Simulation summary

TcTiSi2 (Pmc21) by DFT (r2SCAN) → theoretical energy gap 0.00 eV